Computed values

With r²SCAN, we obtain for Zn2Ba2AsSbF2 in P4mm ([100] axis strained by -1.5%, remaining dimensions unchanged) a strain energy Es of 1.760 meV/atom and a uniaxial stress (tension positive) of -1.676 GPa.
With HISS+SOC, we obtain for ScSbSe in P4/nmm (under uniaxial strain of +4.5% in the [001] direction) (remark: doubtful) a strain energy Es of 15.43 meV/atom.
With BEEF-vdW, we obtain for D019 Co3W (-1.5% (10-10) biaxial strain) (remark: doubtful) a strain energy Es of 9.341 meV/atom and an average in-plane stress (tensile positive) of -8.466 GPa.
Calculations on SnSr2O4 in Cmce (-3% biaxial strain parallel to (100), zero out-of-plane strain) with mBEEF yield a strain energy Es of 29.01 meV/atom and an average in-plane stress (tensile positive) of -10.52 GPa.
Calculations on ordered AlP0.5As0.5 in Pmc21 (under uniaxial strain of +1.5% in the [100] direction) with mBEEF yield a strain energy Es of 1.998 meV/atom and a uniaxial stress (tension positive) of 1.955 GPa.
With PET-MAD-S 1.6 (machine-learned potential), we obtain for MgCdSi2P4 in I-4 (-2.4% biaxial strain in the (001) plane) a strain energy Es of 7.494 meV/atom and an average in-plane stress (tensile positive) of -2.449 GPa.
With PBEsol, we obtain for ordered Ga0.4Al0.6P0.2Sb0.8 in R3m (+3% shear deformation between [0001] and [11-20]) a strain energy Es of 2.135 meV/atom and a shear component of the stress tensor of 0.844 GPa.
Calculations on 2H-CuScO2 in P63/mmc (+3.38% shear deformation between [0001] and [11-20]) with mBEEF yield a strain energy Es of 1.407 meV/atom and a shear component of the stress tensor of 0.939 GPa.
Calculations on ordered Ga0.25Al0.75Sb0.75As0.25 in Pmm2 (+0.75% (100) biaxial strain) with PBEsol yield a strain energy Es of 1.128 meV/atom and an average in-plane stress (tensile positive) of 0.874 GPa.
Calculations on GaAgCl3Br in P1 ([100] axis strained by +2%, remaining dimensions unchanged) with PBEsol yield a strain energy Es of 0.318 meV/atom and a uniaxial stress (tension positive) of 0.166 GPa.
Calculations on zinc-blende AlP in F-43m (-2.4% biaxial strain in the (111) plane, other dimensions held) with LDA yield a strain energy Es of 16.83 meV/atom and an average in-plane stress (tensile positive) of -5.851 GPa.
Calculations on BaCaZnTe3 in Cmcm (+6.75% shear strain between [001] and [100]) with PET-OMat-S (machine-learned potential) yield a strain energy Es of 8.308 meV/atom and a shear component of the stress tensor of 1.142 GPa.
Calculations on 2H-MoTe2 (under uniaxial strain of +2% in the [11-20] direction) with rev-vdW-DF2 yield a strain energy Es of 3.307 meV/atom and a uniaxial stress (tension positive) of 2.058 GPa.
With EAM (force field), we obtain for CuAu I (under uniaxial strain of +1% in the [110] direction) a strain energy Es of 0.258 meV/atom and a uniaxial stress (tension positive) of 0.575 GPa.
Calculations on Cu2ZnSnS4 in I-42m (+0.75% uniaxial strain along [100]) with r2SCAN+D3(BJ)-ATM yield a strain energy Es of 0.180 meV/atom and a uniaxial stress (tension positive) of 0.394 GPa.
Calculations on zinc-blende Si0.5Ge0.5 in F-43m (under uniaxial strain of -0.5% in the [110] direction) with r²SCAN yield a strain energy Es of 0.294 meV/atom and a uniaxial stress (tension positive) of -0.814 GPa.
With PBEsol, we obtain for SnCa2Te3 in Immm (under uniaxial strain of +1% in the [010] direction) a strain energy Es of 0.991 meV/atom and a uniaxial stress (tension positive) of 0.991 GPa.
Calculations on ordered Ga0.5Al0.5Sb in R3m (-1.2% (0001) biaxial strain) with PBEsol yield a strain energy Es of 3.542 meV/atom and an average in-plane stress (tensile positive) of -1.473 GPa.
Calculations on BeO in P42/mnm (-1.2% (100) biaxial strain) with r²SCAN yield a strain energy Es of 3.064 meV/atom and an average in-plane stress (tensile positive) of -5.357 GPa.
Calculations on InCu5 in C2/m (-3% (001) biaxial strain) with PET-OMat-S (machine-learned potential) yield a strain energy Es of 17.62 meV/atom and an average in-plane stress (tensile positive) of -7.565 GPa.
With r²SCAN, we obtain for geikielite (MgTiO3) in R-3 (-4.5% uniaxial strain along [0001]) a strain energy Es of 17.09 meV/atom and a uniaxial stress (tension positive) of -11.53 GPa.
With r²SCAN, we obtain for cubic Hf3N4 ([110] axis strained by +3%, remaining dimensions unchanged) a strain energy Es of 8.433 meV/atom and a uniaxial stress (tension positive) of 7.168 GPa.
Calculations on LiI in P-3m1 (-1% uniaxial strain along [1-100]) with r2SCAN+D3(BJ) yield a strain energy Es of 0.117 meV/atom and a uniaxial stress (tension positive) of -0.116 GPa.
With r2SCAN+SOC, we obtain for Ru5TaSi4 in P4/mmm (+1.5% biaxial strain parallel to (110), zero out-of-plane strain) (remark: doubtful) a strain energy Es of 10.69 meV/atom.